Computed values

AlCdF$_{6}$Na in Pnma, (011) facet
functional: r²SCAN
VBM depth below vacuum: 8.73 eV

Bi$_{2}$S$_{2}$Se in R-3m, (0001) facet
functional: r2SCAN+D4
E$_{surf}$: 0.12 J/m²

WC-type TeZr
functional: r²SCAN
mass density: 7.49 g/cm3
formation energy with respect to competing phases: -26 meV atom⁻¹
cohesive energy (E$_{coh}$): 5.02 eV per atom
DOS(E$_{F}$): 0.12 per eV per atom

Li4Hg3Sb in I4/mmm
functional: r2SCAN+rVV10
modulus of rigidity: 20 GPa
Young's modulus: 50 GPa

HfSSe on Mo0.75W0.25Se2
functional: r2SCAN+rVV10
E$_{b}$: 15.6 meV/Å^2
vertical distance between the layers: 3.52 Å
potential step due to the interface dipole: 0.0530 eV

film of Pd (001) on Al$_{2}$O$_{3}$ (0001) (corundum structure)
functional: r2SCAN+rVV10
remark: this method failed a lab check: a work of adhesion's change between two substrates
work of separation W$_{sep}$: 1.40 J/m²
effective work of adhesion min(W$_{sep}$, 2γ_metal): 1.40 J/m²
θ$_{c}$: 110 °
measured: Pd on Al2O3: work of adhesion 0.735 J/m² (liquid metal, at metal's melting point)

film of fcc Pd (111) on half-Heusler LiAlGe (110)
functional: r2SCAN+rVV10 with HSE06 band edges
remark: this method failed a lab check: a barrier's change between two metals on one substrate
electron barrier height: 0.127 eV
hole barrier height: 0.198 eV

WSSe/ZrSeS van der Waals heterostructure
functional: r2SCAN+rVV10
E$_{b}$: 15.7 meV/Å^2
vertical distance between the layers: 3.46 Å
potential step due to the interface dipole: -0.0914 eV

monoclinic ZrS$_{3}$ (001) covered by fcc Ag (110)
functional: r2SCAN+rVV10
remark: this method failed a lab check: work of separation
work of separation W$_{sep}$: 0.887 J/m²

N$_{2}$ScTa in P6$_{3}$/mmc
functional: r²SCAN
mass density: 9.83 g/cm3
formation energy with respect to competing phases: -77 meV atom⁻¹
cohesive energy (E$_{coh}$): 7.26 eV per atom
DOS(E$_{F}$): 0.01 per eV per atom

cubic Rb$_{2}$S (111) covered by fcc Ag (111)
functional: r2SCAN+rVV10
remark: this method failed a lab check: work of separation
work of separation W$_{sep}$: 0.341 J/m²

cubic GaAs (100)/tetragonal Ba$_{2}$HfS$_{4}$ (001)
functional: r2SCAN+rVV10 with HSE06 band edges
ΔE$_{v}$ (GaAs relative to Ba$_{2}$HfS$_{4}$): 2.06 eV
ΔE$_{c}$ (GaAs relative to Ba$_{2}$HfS$_{4}$): 1.74 eV

Fm-3m KBr(100) on F-43m ErAuSn(100)
functional: r2SCAN+rVV10
work of separation W$_{sep}$: 0.641 J/m²
minimum interfacial distance: 3.21 Å
interface dipole potential step ΔV: -2.12 eV

arsenene/MgAl$_{2}$Se$_{4}$ van der Waals heterostructure
functional: r2SCAN+rVV10 with HSE06 band edges
remark: this method failed a lab check: barrier for holes
ΔE$_{v}$ (MgAl$_{2}$Se$_{4}$ relative to arsenene): 0.319 eV

Si0.71875Ge0.28125/Si0.96875Ge0.03125 on Si(001)
functional: HSE06 with spin–orbit coupling
ΔE$_{c}$ (Si$_{0.96875}$Ge$_{0.03125}$ relative to Si$_{0.71875}$Ge$_{0.28125}$): -0.0810 eV
ΔE$_{v}$ (Si$_{0.71875}$Ge$_{0.28125}$ relative to Si$_{0.96875}$Ge$_{0.03125}$): 0.263 eV
theoretical bandgap of Si$_{0.71875}$Ge$_{0.28125}$: 0.915 eV
theoretical bandgap of Si$_{0.96875}$Ge$_{0.03125}$: 1.10 eV

pyrochlore Bi$_{2}$Ru$_{2}$O$_{7}$ (111) covered by hexagonal Ru (0001)
functional: r2SCAN+rVV10
work of separation W$_{sep}$: 2.74 J/m²
minimum interfacial distance: 2.02 Å
Φ(Ru) − Φ(Bi$_{2}$Ru$_{2}$O$_{7}$): 1.36 eV

Pm-3m PrMg(100) on Im-3m Fe(100), fit 2
functional: r2SCAN+rVV10
work of separation W$_{sep}$: 2.18 J/m²
minimum interfacial distance: 2.69 Å
Φ(PrMg) − Φ(Fe): -0.203 eV

film of cubic ZrRh$_{3}$ (111) on tetragonal BaCu$_{2}$O$_{2}$ (100)
functional: r2SCAN+rVV10 with HSE06 band edges
remark: this method failed a lab check: a barrier's change between two metals on one substrate
electron barrier height: 0.512 eV
hole barrier height: 2.07 eV

film of cubic CoSi (111) on hexagonal Ba$_{4}$Ta$_{2}$O$_{9}$ (0001)
functional: r2SCAN+rVV10 with HSE06 band edges
remark: this method failed a lab check: a barrier's change between two metals on one substrate
electron barrier height: 3.04 eV
hole barrier height: 2.56 eV

orthorhombic Bi$_{2}$TeO$_{6}$ (110)/orthorhombic BaI$_{2}$ (001)
functional: r2SCAN+rVV10 with HSE06 band edges
ΔE$_{v}$ (Bi$_{2}$TeO$_{6}$ relative to BaI$_{2}$): -1.26 eV
ΔE$_{c}$ (Bi$_{2}$TeO$_{6}$ relative to BaI$_{2}$): -2.19 eV

TiNBr/PtSe$_{2}$ van der Waals heterostructure
functional: r2SCAN+rVV10
E$_{b}$: 12.0 meV/Å^2
vertical distance between the layers: 3.48 Å
potential step due to the interface dipole: -0.0623 eV

tetragonal AlInP$_{2}$ (100) [zincblende (110)] covered by orthorhombic Sb$_{2}$S$_{3}$ (100), coincidence cell 4
functional: r2SCAN+rVV10
work of separation W$_{sep}$: 0.517 J/m²
minimum interfacial distance: 2.31 Å
interface dipole potential step ΔV: -0.426 eV

orthorhombic BaSiO$_{3}$ (001) covered by trigonal Te (10-10)
functional: r2SCAN+rVV10
work of separation W$_{sep}$: 0.308 J/m²
minimum interfacial distance: 2.61 Å
interface dipole potential step ΔV: 0.477 eV

orthorhombic Ag$_{3}$PS$_{4}$ (110) covered by rhombohedral Y$_{6}$WO$_{12}$ (01-12)
functional: r2SCAN+rVV10
work of separation W$_{sep}$: 0.791 J/m²
minimum interfacial distance: 2.09 Å
interface dipole potential step ΔV: -0.939 eV

cubic AgBr (100) covered by cubic BaSe (100)
functional: r2SCAN+rVV10
work of separation W$_{sep}$: 0.707 J/m²
minimum interfacial distance: 2.60 Å
interface dipole potential step ΔV: -1.87 eV

P-3m1 Ta2C(01-11) on C2/c Nb2O5(100)
functional: r2SCAN+rVV10
minimum interfacial distance: 1.97 Å
interface dipole potential step ΔV: -0.939 eV

amorphous Si0.9Ca0.1O1.9 on GaN
functional: dielectric-dependent PBE0
remark: a learned potential made the glass
theoretical dielectric film band gap (E$_{g}$): 8.66 eV

orthorhombic MgB$_{7}$ (001) covered by α-Ti$_{3}$SiC$_{2}$ (0001)
functional: r2SCAN+rVV10
minimum interfacial distance: 2.02 Å
interface dipole potential step ΔV: 0.723 eV

rhombohedral RbHoO$_{2}$ (10-14)/orthorhombic TlF (001), coincidence cell 2
functional: r2SCAN+rVV10 with HSE06 band edges
remark: 4f levels left out
ΔE$_{v}$ (RbHoO$_{2}$ relative to TlF): 1.09 eV
ΔE$_{c}$ (RbHoO$_{2}$ relative to TlF): 2.66 eV

WSeS/GeSe van der Waals heterostructure
functional: r2SCAN+rVV10 with HSE06 band edges
ΔE$_{c}$ (WSeS relative to GeSe): -0.785 eV

orthorhombic perovskite CaO$_{3}$Ti
functional: HSE
theoretical E$_{gap}$: 3.92 eV
measured: band gap 3.5 eV (powder)

P-3m1 Ni2In3(0001) on F-43m InAs(111)A
functional: r2SCAN+rVV10
remark: this method failed a lab check: work of separation
work of separation W$_{sep}$: 1.56 J/m²